Calculated properties

N occupying the oxygen site in a-InGaZnO4, charge -1, as a nitride ion, with N bonded to Ga at 1.96 Å, In at 2.08 Å, In at 2.12 Å, In at 2.22 Å / DFT (r2SCAN) (remark: a learned potential made the glass) / highest harmonic wavenumber of the defect's atoms, with the host held: 694 cm-1 / Bader charge of that N: -1.54 e